Simulation summary

TiCl4(ads) on Al3Ti(110) with Al termination and a precoverage of 17.1 Al/nm², 1.4 nm² cell; rev-vdW-DF2 (remark: includes a transfer of charge that depends on the cell, and is probably overstated); r_max(Ti–Cl), adsorbate-internal bonds: 2.23 Å